DFT results

compound & space group & system & functional & remark & result \\
\hline
SrMgB2O5 & P21/c & - & r2SCAN & - & bulk modulus 89 GPa \\
Dy2GeO5 & C2/c & - & r2SCAN+rVV10 & - & largest acousto-optic figure of merit for longitudinal sound 2.44 10⁻¹⁵ s³/kg; largest Brillouin figure n⁷p²/ρv 94.0 10⁻⁹ m² s/kg; change of the mean refractive index with pressure 5.13 10⁻³ per GPa; largest stress-optic coefficient 6.27 per TPa \\
Ga2AlAsTe3 & Cm & - & HSE06 & - & calculated band gap 1.4 eV \\
full-Heusler Co2VSi & - & - & r2SCAN, with independent particles & - & film's extinction coefficient k at 365 nm 4.36; film's refractive index n at 365 nm 2.91 \\
hafnium zirconium carbide HfZrC2 & P4/mmm & - & r2SCAN & - & shear modulus 184 GPa; Young's modulus 439 GPa \\
lithium vanadium oxide Li3V4O12 & P1 & - & r2SCAN, with HSE06's ε∞ & - & highest vibration at Γ, with the longitudinal shift 1011 cm⁻¹; width of negative permittivity between 770 and 1250 cm⁻¹ 31.7 cm⁻¹ \\
hexagonal Co3N (10-10) & - & - & r2SCAN & - & surface energy 1.8 J/m² \\
intermetallic Sc4Ag3Zn & P4/mmm & gap: HSE06, wavelength: 193, period: 100, width: 30, height: 150 & Meep, on PBEsol & - & wire-grid extinction ratio at 193 nm 21.1 dB; wire-grid transmittance at 193 nm 33 % \\
ZnSb2O6 & P42/mnm & - & r2SCAN & without LO-TO splitting & highest zone-center phonon frequency 789 cm⁻¹ \\
aluminum selenide AlSe & P63/mmc & - & r2SCAN's bands fitted to HSE06's (with spin-orbit coupling) & - & band gap of the bands used, in HSE06 with spin-orbit coupling 1.76 eV \\
intermetallic NdRhCu (011) & Imma & - & r2SCAN & - & surface energy 1.4 J/m² \\
strontium thulium oxide SrTm2O4 & Pnma & - & r2SCAN & - & shear modulus 77 GPa; Young's modulus 195 GPa \\
intermetallic MnNiSn & F-43m & - & G0W0 from PBEsol & - & lifetime of electrons at 2 eV by G0W0 from PBEsol 4.6 fs; inelastic mean free path of electrons at 2 eV by G0W0 from PBEsol 1.8 nm; inelastic mean free path of electrons at 5 eV by G0W0 from PBEsol 1.3 nm; lifetime of holes at 2 eV by G0W0 from PBEsol 3.4 fs; inelastic mean free path of holes at 2 eV by G0W0 from PBEsol 0.4 nm; ratio of majority to minority electrons' paths at 2 eV by G0W0 from PBEsol 6.8 \\
SrBi2O(BO3)2 & P63/m & - & Meep, on r2SCAN+rVV10 with the gap of HSE06 & - & efficiency of a flat lens's zone at 532 nm 38.4 % \\
magnesium tungsten nitride Mg3WN4 & Pmn21 & - & r2SCAN, of the electrons alone, at long wavelengths & - & refractive index 2.137; birefringence 0.078 \\
K3Cu3P2 & R-3m & - & r2SCAN+rVV10 & - & calculated band gap 1.4 eV \\
intermetallic MnFe2Ga3 & C2/m & - & r2SCAN & - & largest atomic moment 3.30 μB; magnetisation 0.00 T; size of the spin polarisation at Fermi level 0.00 %; lead of parallel spins over the best other order -77 meV per magnetic atom \\
Mg(IO3)2 & P21 & - & r2SCAN+U & - & volume 15 Å³ per atom \\
matlockite-type SmOCl & - & - & a photodiode's simulation (drift-diffusion, with HSE06's gap and AMSET on r2SCAN's bands) & - & photodiode bandwidth 0.39 GHz; bandwidth-efficiency product 0.00 GHz; saturation current density 146.0 A/cm²; quantum efficiency at 193 nm 1 % \\
potassium nickel silicide K2Ni5Si4 & C2/m & - & r2SCAN & - & density 4.02 g/cm³; energy above competing phases 113 meV/atom; cohesive energy 4.25 eV/atom; states at Fermi level 0.45 per eV per atom \\
GeTeSe & P21/c & - & r2SCAN+D4 & - & net magnetic moment 0.0 μB per atom \\
thallium bismuth fluoride TlBiF4 & P21/m & - & PBE0 & - & formation energy -2.2 eV per atom \\
calcium lanthanum silver fluoride Ca2LaAgF8 & I4/mmm & - & r2SCAN & - & volume 15 Å³ per atom \\
BiSb3S6 & Pmn21 & - & r2SCAN+rVV10 & - & calculated least direct gap 1.42 eV \\